Task: estimate the r²SCAN result for Sr2Rh6As5 (space group I4/mmm).
Answer: ε″ (interband, 0.5 eV) 51, ε″ (interband, 0.75 eV) 24, ε″ (interband, 1 eV) 23, ε″ (interband, 1.25 eV) 22, ε″ (interband, 1.5 eV) 25 and ε″ (interband, 2 eV) 16

Q: What does r²SCAN give for BaIn6Ge2 (space group P4/mmm)?
A: The 4s-projected electron count per Ge site in the occupied bands is 1.5, the band center ε_4s − EF of occupied Ge states is -8.15 eV, the 4p-projected electron count per Ge site in the occupied bands is 3.0 and the band center ε_4p − EF of occupied Ge states is -2.76 eV.

Q: What does r²SCAN give for FrOsF6 (space group R-3m)?
A: The E_hull is 0.0 meV/atom, the density is 5.57 g cm⁻³ and the E_form (SOC) is -2.407 eV per atom.

Q: What does r²SCAN give for HfPd7Ge2 (space group I4/mmm)?
A: The lightness (L*) is 81, the CIELAB a* is -3, the CIELAB yellow-blue coordinate b* is 0.00 and the chroma in the CIE L*a*b* colour space is 3.